Simulation summary

ZrP₂S₆ [Fdd2] by r2SCAN+rVV10 and r2SCAN -> polaronic hole mass 2.9 m0
GaInN₂ [I-42d], neutral vacancy on the Ga sublattice (VGa), Ga-rich by r2SCAN meta-GGA -> unrelaxed defect formation energy 8.22 eV
C₁₀H₂₄BrN₂NaO₅ [C2], electron carriers by HSE06 with spin–orbit coupling -> peak relaxation-time-normalized power factor at 300 K 4.7 ×10¹⁰ W/(m K² s), peak relaxation-time-normalized power factor at 600 K 9.0 ×10¹⁰ W/(m K² s), peak relaxation-time-normalized power factor at 900 K 11 ×10¹⁰ W/(m K² s)
MgIn2CrF6 [I4/mmm] by r2SCAN with spin–orbit coupling -> Cr orbital moment for magnetization along the c axis -0.001 μB
SrHf₄As₆O₂₄ [R-3], at 300 K by r2SCAN meta-GGA -> phonon thermal conductivity 0.99 W/(m K), phonon thermal conductivity of the isotopically pure crystal 0.99 W/(m K), lattice thermal conductivity κ_L for 100 nm grains 0.91 W/(m K), lattice thermal diffusivity α_L 0.51 mm²/s, heat-capacity-weighted relative anharmonic linewidth (% of phonon frequency) 4.0
InCuSe₂ [P-4m2] by HSE06 with spin–orbit coupling -> number density of carriers of each sign without doping at 600 K 2.6e+16 cm⁻³, number density of carriers of each sign without doping at 900 K 4.2e+17 cm⁻³
theta-Al₂O₃, complex formed by a vacancy on the O sublattice and Si incorporated on the Al sublattice (VO–SiAl) by HSE06 hybrid DFT -> M_tot (q = +1) 0 μB, M_tot (q = 0) 1 μB, M_tot (q = -1) 0 μB
SmO₂H₂Cl [Pnma], p-type carriers by HSE06 hybrid DFT -> thermopower at 300 K for a doping level of 1e+18 cm⁻³ 602 μV K⁻¹, thermopower at 300 K for a doping level of 1e+19 cm⁻³ 405 μV K⁻¹, thermopower at 300 K for a doping level of 1e+20 cm⁻³ 217 μV K⁻¹, thermopower at 300 K for a doping level of 1e+21 cm⁻³ 79 μV K⁻¹
IrCo₃Hf₂ [R-3m] by r2SCAN meta-GGA -> main component V_zz of the EFG tensor at Ir -22.1 ×10²¹ V/m², η of the EFG at Ir 0.00, absolute value of the nuclear quadrupole coupling constant of iridium 436 MHz, highest zero-field quadrupole resonance frequency of the Ir nuclei 218 MHz
Mo₂SbO₈ [C2/m] by HSE06 hybrid DFT -> computed minimum direct band gap 0.89 eV
orthorhombic PtO₂(100) covered by cubic Cu₃NbSe₄(110) by r2SCAN+rVV10 with HSE06 band edges (remark: this method missed its lab check) -> valence band offset ΔE_v (positive if lower in PtO₂) 0.69 eV
TiGe2O6 [C2/c], Al on Ti's site, in the growth that favours it most by r2SCAN with HSE06 band edges -> formation energy (E_F = E_g/2) 0.99 eV
MnSeS [R3m] by r2SCAN+rVV10 -> rms vibrational amplitude of manganese along a single axis at T = 0 K 0.043 Å, rms vibrational amplitude of selenium along a single axis at T = 0 K 0.042 Å, rms vibrational amplitude of sulfur along a single axis at T = 0 K 0.050 Å
ScCuBaTe₃ [Cmcm] by GW (G₀W₀@r2SCAN) -> computed energy band gap 1.15 eV
In₁₃Mg₃ [Amm2] by r2SCAN meta-GGA -> convex hull distance ΔE_hull 29 meV per atom
AuAg₁₄As [Amm2], 197Au Mössbauer effect by r2SCAN meta-GGA -> Mössbauer quadrupole splitting of gold -0.65 mm/s, main component V_zz of the EFG tensor at Au -6.02 ×10²¹ V/m², η of the EFG at Au 0.33
orthorhombic Pd₃Te₂(010)/cubic RuS₂(100) interface by r2SCAN+rVV10 -> interface dipole 0.18 eV
IrCuPbO₅ [C2/m] by r2SCAN+U -> modulus of the Cu atomic spin moment with SO coupling 0.59 μB, spin contribution to the total magnetic moment with SOC 0.86 μB per formula unit
BaIr(PO4)2 [C2/m] by r2SCAN meta-GGA -> modulus of the Ir atomic spin moment with SO coupling 0.10 μB
Fe₄ZrGe₂ [Pnnm] by r2SCAN with spin–orbit coupling -> orbital moment of Zr for a-axis magnetisation -0.015 μB, μ_orb of Zr (spins ∥ b) -0.014 μB
MoMnSe₄ [P-6m2] by r2SCAN+rVV10 -> rms vibrational amplitude of manganese along a single axis at T = 298 K 0.090 Å, rms vibrational amplitude of molybdenum along a single axis at T = 298 K 0.072 Å, rms vibrational amplitude of selenium along a single axis at T = 298 K 0.087 Å
HfScCuS₄ [Imma], Nb incorporated on the Hf sublattice (NbHf) by HSE06 hybrid DFT -> transition level ε(0/+) measured from the VBM 0.36 eV, transition level ε(0/+) measured down from the CBM 0.54 eV
RuCoCa₂O₆ [P-1] by HSE06 hybrid DFT -> largest absolute integrated magnetization in any Co atomic sphere 3.03 μB, largest absolute integrated magnetization in any Ru atomic sphere 1.57 μB, largest absolute integrated magnetization in any O atomic sphere 0.18 μB
Th2Se5 [Pbcn] by r2SCAN shifted to the HSE06 gap -> refractive index at a wavelength of 589 nm 2.23